Simulation summary

Task: estimate the r2SCAN+rVV10 on r2SCAN geometries result for an extra Ca atom in amorphous SiBCN with 8% H (charge 0, mean over cells' lowest sites) (remark: not checked against measurements; the glass is a bond-switching model; the guest binds to a flaw of the glass in some cells; the glass settled further in some cells).
Answer: insertion energy relative to bulk Ca -3.65 eV and E_sol (ref. free Ca atom) -5.89 eV

Q: What does r2SCAN on r2SCAN+rVV10 geometries give for one CO2 molecule in SiO2 with an amorphous structure (guest in the most stable position of one cell, its centre 3.09 Å from the nearest atom of the empty glass, nearest guest–host pair C–O at 3.06 Å) (remark: not checked against measurements; a learned potential made the glass)?
A: The binding energy of the dissolved species in the host (free gas as zero, negative if bound) is -0.17 eV.

Task: estimate the PBEsol on rescaled r2SCAN geometries result for phosphorus trapped by the titanium vacancy in TiAl [P4/mmm, No. 123] (P coordination: 7 Ti + 5 Al, one Al shifted from Al site to Ti site, includes vacancy creation, reference states: gaseous P2 for P, pure element for removed Ti) (remark: not checked against measurements; run without spin, though r2SCAN would give the crystal moments).
Answer: solution energy E_sol excluding zero-point energy -1.79 eV and energy of dissolution (r2SCAN ZPVE included) -1.78 eV

Q: What does RPBE on r2SCAN geometries give for interstitial Co in Ta [Im-3m] (remark: not checked against measurements)?
A: The E_sol(Co) vs. bulk Co is 2.41 eV.

Q: What does r2SCAN+rVV10 on r2SCAN geometries give for lanthanum interstitial in hydrogenated silicon nitride glass (SiN:H), 20 at.% hydrogen (charge state q = +2, electron chemical potential at midgap, average over the cells' most stable sites) (remark: not checked against measurements; the glass is a bond-switching model; charge or spin leaves the guest in some cells; the guest binds to a flaw of the glass in some cells)?
A: The insertion energy relative to bulk La is -1.33 eV and the E_sol (ref. free La atom) is -5.54 eV.

Q: What does DFT (r2SCAN) give for an extra Mo atom in amorphous GeSe2 (charge +2, Fermi level at mid-gap, mean over cells' lowest sites) (remark: not checked against measurements; a learned potential made the glass; the guest binds to a flaw of the glass in some cells; the glass settled further in some cells)?
A: The insertion energy relative to bulk Mo is 0.93 eV and the E_sol (ref. free Mo atom) is -4.68 eV.

Q: What does PBEsol on rescaled r2SCAN geometries give for S trapped at a vacancy of Al in IrAl [Pm-3m] (S next to 6 Ir and 2 Al, including the vacancy's formation, S taken from S2 gas, removed Al referred to the pure element) (remark: not checked against measurements; the real crystal is probably full of vacancies, unlike this ideal one)?
A: The solution energy E_sol excluding zero-point energy is 3.47 eV and the energy of dissolution (r2SCAN ZPVE included) is 3.50 eV.

Task: estimate the PBE0-D3(BJ) on r2SCAN+rVV10 geometries result for one Ne atom in H-free amorphous silicon oxycarbide with 9 at.% C (Si42C10O64 model) (guest in the most stable position of one cell, its centre 3.09 Å from the nearest atom of the empty glass, nearest guest–host pair Ne–O at 3.10 Å) (remark: not checked against measurements; the glass is a bond-switching model).
Answer: binding energy of the dissolved species in the host (free gas as zero, negative if bound) -0.09 eV

Q: What does RPBE on rescaled r2SCAN geometries give for chlorine trapped by the nickel vacancy in NiSi [Pnma, No. 62] (Cl with 5 Ni and 1 Si neighbors, one Si leaving its site to form the antisite Si_Ni, incl. vacancy formation, μ_Cl from HCl consumed and H2 released, μ_Ni from pure Ni) (remark: not checked against measurements)?
A: The solution energy E_sol excluding zero-point energy is 5.64 eV and the energy of dissolution (r2SCAN ZPVE included) is 5.63 eV.

Task: estimate the optB86b-vdW on r2SCAN geometries result for the Fe_{Ti} defect in TiN [Fm-3m, No. 225] (remark: not checked against measurements).
Answer: defect formation energy of dissolved Fe, chemical potentials fixed by bulk Fe and bulk Ti 3.92 eV

Task: estimate the PBEsol on r2SCAN geometries result for an extra Ag atom in amorphous Na2Si2O5 (charge -1, Fermi level at mid-gap, mean over cells' lowest sites) (remark: not checked against measurements; a learned potential made the glass).
Answer: insertion energy relative to bulk Ag 3.73 eV and E_sol (ref. free Ag atom) 0.64 eV

Q: What does r2SCAN+rVV10 on rescaled r2SCAN geometries give for the C–vacancy complex in Pt [Fm-3m, No. 225] (C with 5 neighboring Pt, incl. vacancy formation, μ_C from diamond) (remark: not checked against measurements; run without spin, though r2SCAN would give the crystal moments)?
A: The solution energy E_sol excluding zero-point energy is 2.25 eV.

Q: What does PBEsol on rescaled r2SCAN geometries give for the Cl–vacancy complex in W [Im-3m, No. 229] (relative to the vacancy-free host, Cl adjacent to 9 W, HCl as Cl source and H2 as by-product) (remark: not checked against measurements)?
A: The solution energy E_sol excluding zero-point energy is 4.76 eV and the energy of dissolution (r2SCAN ZPVE included) is 4.75 eV.

Q: What does r2SCAN+rVV10 give for one H2 molecule in Ga2O3 with an amorphous structure (guest in the most stable position of one cell, its centre 2.66 Å from the nearest atom of the empty glass, nearest guest–host pair H–O at 2.35 Å) (remark: not checked against measurements; a learned potential made the glass; for the intact gas, which may also react with the glass)?
A: The binding energy of the dissolved species in the host (free gas as zero, negative if bound) is -0.12 eV and the ΔZPE of dissolution is 0.10 eV.

Q: What does DD-PBE0 on r2SCAN geometries give for one Li interstitial in organosilicate glass (SiCOH) with one CH3 per Si (charge state q = +1, electron chemical potential at midgap, average over the cells' most stable sites) (remark: not checked against measurements; the glass is a bond-switching model)?
A: The E_sol (ref. free Li atom) is -3.26 eV.

Q: What does r2SCAN on r2SCAN+rVV10 geometries give for one He atom in amorphous Zr2Al2O7 (at one cell's lowest site, centred 2.54 Å from the nearest atom of the undisturbed glass, closest contact He to O 2.57 Å) (remark: not checked against measurements; a learned potential made the glass)?
A: The binding energy of the dissolved species in the host (free gas as zero, negative if bound) is 0.23 eV.

Q: What does rev-vdW-DF2 on r2SCAN+rVV10 geometries give for one HF molecule in OSG network (SiCOH) of composition Si27C18O45H54 with 1.5 silicon atoms per CH3 group (guest in the most stable position of one cell, its centre 2.61 Å from the nearest atom of the empty glass, nearest guest–host pair H–O at 1.69 Å) (remark: not checked against measurements; the glass is a bond-switching model)?
A: The binding energy of the dissolved species in the host (free gas as zero, negative if bound) is -0.49 eV.

Q: What does RPBE on r2SCAN geometries give for Hf on Si's site in TiSi2 [Fddd] (rich limits set by the pure elements or spontaneous vacancies, ignoring other compounds) (remark: not checked against measurements)?
A: The E_sol(Hf), Ti-rich, μ_Hf = E_bulk(Hf) is 0.56 eV and the E_sol(Hf), Si-rich, μ_Hf = E_bulk(Hf) is 1.34 eV.

Task: estimate the r2SCAN+rVV10 result for one He atom in amorphous Al3O3N (at one cell's lowest site, centred 2.26 Å from the nearest atom of the undisturbed glass, closest contact He to O 2.35 Å) (remark: not checked against measurements; a learned potential made the glass).
Answer: binding energy of the dissolved species in the host (free gas as zero, negative if bound) 0.33 eV and ΔZPE of dissolution 0.06 eV

Task: estimate the r2SCAN+rVV10 on r2SCAN geometries result for a single La impurity in phosphosilicate glass at 1 P : 8 Si (charge state q = +1, electron chemical potential at midgap, average over the cells' most stable sites) (remark: not checked against measurements; the glass is a bond-switching model).
Answer: insertion energy relative to bulk La -3.46 eV and E_sol (ref. free La atom) -7.67 eV

Task: estimate the DFT (r2SCAN) result for Al on B's site in TiB2 [P6/mmm] (rich limits set by the pure elements or spontaneous vacancies, ignoring other compounds) (remark: not checked against measurements; may not be converged with the cell's size).
Answer: E_sol(Al), Ti-rich, μ_Al = E_bulk(Al) 3.01 eV and E_sol(Al), B-rich, μ_Al = E_bulk(Al) 4.69 eV

Q: What does PBEsol on rescaled r2SCAN geometries give for the O_{i} defect in CoAl [Pm-3m, No. 221] (lowest-energy site, O coordinated by 2 Co and 4 Al, relative to gas-phase O2) (remark: not checked against measurements; run without spin, though r2SCAN would give the crystal moments)?
A: The solution energy E_sol excluding zero-point energy is -0.10 eV and the energy of dissolution (r2SCAN ZPVE included) is -0.08 eV.

Q: What does r2SCAN+rVV10 give for one H2O molecule in amorphous Ta3N5 (at one cell's lowest site, centred 2.43 Å from the nearest atom of the undisturbed glass, closest contact H to N 1.54 Å) (remark: not checked against measurements; a learned potential made the glass; for the intact gas, which may also react with the glass)?
A: The binding energy of the dissolved species in the host (free gas as zero, negative if bound) is -1.45 eV and the ΔZPE of dissolution is 0.09 eV.

Task: estimate the HSE06 on r2SCAN geometries result for an extra Al atom in amorphous Al2O3 (charge +1, Fermi level at mid-gap, mean over cells' lowest sites) (remark: not checked against measurements; a learned potential made the glass).
Answer: E_sol (ref. free Al atom) -3.86 eV